Calculated properties

| crystal | symmetry | case | method | remark | result |
|---|---|---|---|---|---|
| Mo (bcc) sigma-5 (210)[001] symmetric tilt boundary containing Ni | - | one solute atom per 0.89 nm² | r2SCAN | not checked against measurements | surface binding energy of the solute relative to a substitutional site in bulk Mo, negative for binding, at the most stable site on either fracture surface -1.82 eV |
| YPdGa2 | Cmcm, orthorhombic | r2SCAN structure, axes a < c < b | r2SCAN + Boltzmann transport with a constant mean free path | this method missed its lab check | apparent carrier density 1/(e·abs(⟨RH⟩)) at 295 K 1.49 ×10²² cm⁻³; Hall mobility at 295 K normalized to a 1 nm mean free path 2.64 cm2/V·s |